- reaction CoCl(CO)(g) + e⁻ → CoCl⁺(g) + CO(g) + 2e⁻: PBE0-D3(BJ)//ωB97X-D3(BJ) (remark: not checked against measurements) 0 K thermochemical limit for the reaction 10.54 eV
- amorphous-phase InGaZnO4, O atom (bonded to 1 In and 2 Ga; 3.23 Å from the defect) at an O vacancy holding two H (charge +2; as one H on metal and a hydroxyl; the missing O was bonded to 3 In and 1 Zn; nearest metals In at 1.8 Å, Zn at 2.0 Å, In at 2.4 Å, In at 2.6 Å and Ga at 3.5 Å): r2SCAN (remark: not checked against measurements; a learned potential made the glass; includes a lasting rearrangement of the glass; without the cell's charged background, about 0.2 eV higher per unit of positive charge; with the core hole its sign may differ) O 1s binding energy shift in the initial-state approximation, relative to the O mean in the pristine film 0.07 eV, ΔEB(O 1s, initial state) with respect to the same site in the defect-free cell 0.03 eV
- zinc-blende SiGe, V_Si-P_Ge pair, an ordered alloy, charge 0, spin 1/2, about Cs symmetry, nucleus: P with 3 Si at 2.30 Å, part of the defect, 3.86 Å from the atom with the most spin: HSE06 (remark: the isotropic part lacks core polarization) isotropic ³¹P hyperfine coupling constant 15.4 MHz, ³¹P anisotropic hyperfine coupling constant b (A∥ = a + 2b) 1.76 MHz
- gaseous Ti(OMe)4(OH2)⁺, doublet, cation of: aquatetramethoxotitanium: ωB97X-D3(BJ) Hirshfeld charge q(Ti) 0.65 e, least positive Hirshfeld partial charge on a methoxide ligand -0.08 e, most positive Hirshfeld (stockholder) charge on a coordinated methoxy group 0.29 e, Hirshfeld charge on the aqua ligand 0.30 e, Ti Hirshfeld spin population -0.01, min Hirshfeld ρ_spin(OMe) over individual ligands 0.01